Computed values

compound & method & valence offset (film less substrate) [eV] & conduction offset (film less substrate) [eV] \\
\hline
cubic BeS(110)/cubic GeTe(110) stack & r2SCAN+rVV10 with HSE06 band edges & -2.55 & 1.25 \\